First-principles data

amorphous SiO2 with 4.1 OH per nm², reaction O-H* + MoO2Cl2 → O-MoO2Cl* + HCl at a full inhibitor layer of (dimethylamino)dimethyl(3,3,3-trifluoropropyl)silane (bound by SiMe2(C2H4CF3)(NMe2) + H* → SiC5H10F3* + C2H7N; 2.1 per nm²), 1.45 nm² cell, gas at 10 Pa; transition-state theory on rev-vdW-DF2//r²SCAN+rVV10 (remark: not checked against measurements; an unconfirmed saddle; one patch of a glass that a learned potential made; the slab has a lower form; with estimated vibrations); E_a(from adsorbed state, 400 °C) in the Arrhenius rate law 0.85 eV; log10 k_fwd (k_fwd in s⁻¹, adsorbed reactant) at 400 °C 5.2; decadic logarithm of the reverse reaction rate constant, k in s⁻¹, at 400 °C 11.7; lg of the reactive collision probability at the surface at 400 °C -9.0
clean Cu(111), reaction RuO4 → RuO3* + O* at a full inhibitor layer of 1-octanethiol (bound by OctSH → C8H17S* + ½ H2; 6.1 per nm²), surface cell area 1.48 nm², p = 10 Pa; transition-state theory on optB88-vdW//r²SCAN+rVV10 (remark: not checked against measurements; from a constrained structure, not a true saddle; the top may be a constrained point on the way into the layer; with estimated vibrations); E_a(from adsorbed state, 250 °C) in the Arrhenius rate law 2.33 eV; log10 k_fwd (k_fwd in s⁻¹, adsorbed reactant) at 250 °C -10.4; decadic logarithm of the reverse reaction rate constant, k in s⁻¹, at 250 °C -5.0; lg of the reactive collision probability at the surface at 250 °C -19.3
amorphous HfO2 with 6.7 OH per nm², reaction [C6H5N]H* + Y(MeCp)3 → [C6H5N]Y(MeCp)2* + MeCpH (Y(MeCp)3 = tris(methylcyclopentadienyl)yttrium) at a full inhibitor layer of aniline (bound by aniline + OH* → C6H6N* + H2O; 4.2 per nm²), less one molecule per cell,, 1.19 nm² cell, gas at 10 Pa; transition-state theory on rev-vdW-DF2//r²SCAN+rVV10 (remark: not checked against measurements; an unconfirmed saddle; one patch of a glass that a learned potential made; with estimated vibrations); E_a(from adsorbed state, 250 °C) in the Arrhenius rate law 2.20 eV; log10 k_fwd (k_fwd in s⁻¹, adsorbed reactant) at 250 °C -10.1; decadic logarithm of the reverse reaction rate constant, k in s⁻¹, at 250 °C 4.9; lg of the reactive collision probability at the surface at 250 °C -21.3
bare Ru(0001), reaction Hf(MeCp)2Me(OMe) → C14H19HfO* + H* (by C-H scission; Hf(MeCp)2Me(OMe) = methoxo(methyl)bis(methylcyclopentadienyl)hafnium), 1.01 nm² cell, gas at 10 Pa; transition-state theory on r²SCAN+rVV10 (remark: this method missed its lab check on sticking probabilities; crowded by its periodic images; other bonds change too; the adsorbed molecule has a nearly broken bond); E_a(from adsorbed state, 250 °C) in the Arrhenius rate law 0.07 eV; log10 of the pre-exponential factor for the reaction from the adsorbed state in s⁻¹ at 250 °C 13.2; log10 k_fwd (k_fwd in s⁻¹, adsorbed reactant) at 250 °C 12.6
bare TiN(100), reaction [C4H9S]* + ZnEt2 → Et* + [C4H9S]ZnEt (ZnEt2 = diethylzinc) at a full inhibitor layer of butanethiol (bound by BuSH → C4H9S* + ½ H2; 5.6 per nm²), 1.78 nm² cell, gas at 10 Pa; transition-state theory on rev-vdW-DF2//r²SCAN+rVV10 (remark: not checked against measurements; from a constrained structure, not a true saddle; its electronic state is in doubt; the products lie above the transition state; the reference layer relaxed to a lower form; the top may be a constrained point on the way into the layer; with estimated vibrations); E_a(from adsorbed state, 250 °C) in the Arrhenius rate law 1.95 eV; log10 k_fwd (k_fwd in s⁻¹, adsorbed reactant) at 250 °C -5.4
bare W(110), reaction C9H13O3Si* + H2O → SiPh(OMe)3 + OH* at a full inhibitor layer of trimethoxy(phenyl)silane (bound by SiPh(OMe)3 → SiC9H13O3* + ½ H2; 1.3 per nm²), 1.48 nm² cell, gas at 10 Pa; transition-state theory on optB88-vdW//r²SCAN+rVV10 (remark: r2SCAN+rVV10 missed its lab check on layers' densities and losses; a higher saddle may lie on the way; crowded by its periodic images; includes a rearrangement of the surface; some of the layer's molecules broke further as it was packed); E_a(from adsorbed state, 250 °C) in the Arrhenius rate law 0.79 eV; log10 k_fwd (k_fwd in s⁻¹, adsorbed reactant) at 250 °C 5.0